Computed values

We ran HSE06 hybrid DFT on the (0001) Mg$_3$BiSb surface [P3m1, No. 156] (terminated by half a plane of Mg over Bi, from the bulk band edges) and found that its ionisation energy is 3.80 eV. When the (103) Ba$_2$Mn$_2$OSe$_2$F$_2$ surface [I4/mmm, No. 139] (terminated by half a plane of MnO over Se, from the bulk band edges) is calculated with HSE06 hybrid DFT, the ionisation energy is 4.47 eV. We ran HSE06 hybrid DFT on the (010) surface of Ba2Al6O11 [Pnnm] (ending in Ba over 2 O, from the bulk band edges) and found that its ionisation energy is 4.66 eV. When the (100) surface of CaB4O7 [Pmn21] (ending in CaO over B, from the bulk band edges) is calculated with HSE06 hybrid DFT, the ionisation energy is 6.44 eV. When the (110) Ca$_3$Ga$_2$Si$_3$O$_{12}$ garnet surface (terminated by half a plane of O over Ga$_2$O$_2$, from the bulk band edges) is calculated with HSE06 hybrid DFT, the ionisation energy is 8.84 eV. We ran HSE06 hybrid DFT on the (110) Ba$_4$P$_2$O surface [Cmce, No. 64] (terminated by Ba over Ba and P, from the bulk band edges) and found that its ionisation energy is 2.60 eV. We ran r2SCAN meta-GGA on the (11-20) 2H-GaP surface (terminated by GaP over GaP, from the bulk band edges) and found that its ionisation energy is 5.33 eV. In the lab, GaP (F-43m) shows an ionisation energy of 6.01 eV. When the (10-11) surface of Na2Sn(OH)6 [R-3] (ending in OH over Na, from the bulk band edges) is calculated with HSE06 hybrid DFT, the ionisation energy is 6.43 eV. When the (001) SrAl$_2$O$_4$ surface [C2, No. 5] (terminated by Al over O, from the bulk band edges) is calculated with r2SCAN meta-GGA, the ionisation energy is 6.87 eV. We ran r2SCAN meta-GGA on the (001) K$_2$PaF$_7$ surface [C2/c, No. 15] (terminated by half a plane of F over half a plane of F and F, from the bulk band edges) and found that its ionisation energy is 9.52 eV. When the (001) Ba$_2$CaF$_6$ surface [Immm, No. 71] (terminated by half a plane of CaF$_2$ over 2 F, from the bulk band edges) is calculated with r2SCAN meta-GGA, the ionisation energy is 7.49 eV. We ran r2SCAN+rVV10 on the (001) surface of Zn2Sn2Sb3P [C2] (ending in half a plane of Sb over Zn, from the bulk band edges) and found that its ionisation energy is 4.33 eV. When the (110) surface of ThO2 [Fm-3m] (ending in ThO2 over ThO2, from the bulk band edges) is calculated with r2SCAN meta-GGA, the ionisation energy is 5.02 eV. We ran r2SCAN meta-GGA on the (001) Ba$_2$HfO$_4$ surface [I4/mmm, No. 139] (terminated by O over Ba, from the bulk band edges) and found that its ionisation energy is 3.85 eV. When the (01-1) La(H$_2$PO$_2$)$_3$·H$_2$O surface [P-1, No. 2] (terminated by H over H, 2 H, P and O, from the bulk band edges) is calculated with r2SCAN+rVV10, the ionisation energy is 6.53 eV. We ran r2SCAN meta-GGA on the (110) surface of Ge2O3F2 [P-1] (ending in O over F (out of GeF), half a plane of F, Ge (out of GeF), Ge, O and O, from the bulk band edges) and found that its ionisation energy is 8.25 eV.